DFT results

HISS predicts that an O vacancy near the interface of monoclinic HfO2(001) on amorphous SiO2 (2.2 Å into the amorphous SiO2 from interface 1, total charge +1, reaction: among the atoms of Si-H-Si, a step that breaks Hf-O, Hf-O, Si-O, Si-O and Si-H and forms Si-Si and O-H) (remark: one path at one site in one model; a more direct path may be much lower; may include a change elsewhere in the stack; not checked against measurements) has a forward activation energy of 3.84 eV. DFT-HSE06 predicts that a Si dangling bond with two Ge back bonds and one Si back bond near the interface between a HfO2/SiO2 stack and Si0.75Ge0.25(001) strained to the Si lattice constant (0.6 Å into the Si0.75Ge0.25 from interface 4, the lower (001) face of Si0.75Ge0.25 against SiO2, total charge 0, reaction: Si• + NH3 → Si-NH2 + H) (remark: one path at one site in one model; the bonds that change differ from those named; the released atom ends up bonded, not free; not checked against measurements) has a forward activation energy of 1.36 eV, a reverse barrier of 0.50 eV and a total-energy change from initial to final state of 0.86 eV. RPBE predicts that regular In-O bond near the a-Al2O3/a-InGaZn4O7 interface (2.0 Å into the amorphous InGaZn4O7 from interface 2, total charge 0, reaction: In-O + H2 → In-H + H-O) (remark: one path at one site in one model; not checked against measurements) has a forward activation energy of 0.96 eV, a reverse barrier of 0.39 eV and a total-energy change from initial to final state of 0.57 eV. r2SCAN+rVV10 gives an O vacancy near the interface of amorphous La2O3 on amorphous SiO2 (0.5 Å into the amorphous La2O3 from interface 1, total charge 0, reaction: the O vacancy + H2 → 2 H on its cations) (remark: one path at one site in one model; not checked against measurements) a forward activation energy of 0.14 eV, a reverse barrier of 1.04 eV and a total-energy change from initial to final state of -0.91 eV. RPBE gives a Si dangling bond (backed by two Si and one Ge, a centre of the Pb family) near the interface of SiO2 on biaxially strained Si0.5Ge0.5(001) (in-plane lattice constant of Si) (0.9 Å into the Si0.5Ge0.5 from interface 1, total charge 0, reaction: Si• + H2 → Si-H + H) (remark: one path at one site in one model; the released atom ends up bonded, not free; the reactants have a lower arrangement; the same calculation in HSE06 missed its lab check) a forward activation energy of 1.25 eV. DFT-r2SCAN predicts that near-interfacial V_O in an amorphous HfO2/In3GaZn2O8 bilayer, both layers amorphous (0.5 Å into the amorphous In3GaZn2O8 from interface 1, total charge +1, reaction: H in the O vacancy → the vacancy + H on a nearby anion) (remark: one path at one site in one model; not checked against measurements) has a forward activation energy of 1.40 eV. r2SCAN+rVV10 gives a regular Si-O bond near the interface of SiO2 on the polar faces of 4H-SiC (0.1 Å into the amorphous SiO2 from interface 1, the Si face, (0001), of 4H-SiC against SiO2, total charge 0, reaction: Si-O + H2 → Si-H + H-O) (remark: one path at one site in one model; the reactants have a lower arrangement; not checked against measurements) a forward activation energy of 1.25 eV and a total-energy change from initial to final state of 0.48 eV. DFT-HSE06 predicts that an O vacancy near the interface of amorphous Al2O3 on bixbyite In2O3(001) (0.1 Å into the amorphous Al2O3 from interface 1, total charge +1, reaction: H in the O vacancy → the vacancy + H on a nearby anion) (remark: one path at one site in one model; not checked against measurements) has a forward activation energy of 0.96 eV, a reverse barrier of 1.32 eV and a total-energy change from initial to final state of -0.36 eV.